* tetragonal Ga2PtCo [P4/mmm, #123]: r²SCAN calculated band gap with spin-orbit coupling 0.00 eV
* orthorhombic AlSrTlF6 [Imma, #74]: r²SCAN electron effective mass 0.94 electron masses
* orthorhombic Al8Ga2Hf [Immm, #71]: r²SCAN nearest neighbours (Ga–Al) 2.63 Å, nearest neighbours (Al–Al) 2.77 Å, nearest neighbours (Hf–Al) 2.83 Å
* tetragonal MgSrSF2 [P4mm, #99]: r²SCAN nearest neighbours (Mg–F) 2.04 Å, nearest neighbours (Mg–S) 2.41 Å, nearest neighbours (Sr–F) 2.63 Å